DFT results

DFT-r2SCAN run on Sr₂SeBr₂, Cl-on-Br substitution in a sheet, 1/14 substitution finished: energy of substitution = -0.41 eV
MACE-MPA-0 (machine-learned potential) run on In₅P₄Sb (I4̄) finished: mean atomic volume = 28.2 Å³ per atom
r2SCAN+rVV10 run on Co-Pt-Ni compound Co₂Pt₂Ni₃ (R3̄m), (112̄0) surface plane, 5.2 Å slab finished: vacuum work function = 4.74 eV
DFT-r2SCAN run on scandium arsenide Sc₂As (P6̄2m), (101̄0) surface plane, 6.3 Å slab finished: vacuum work function = 3.51 eV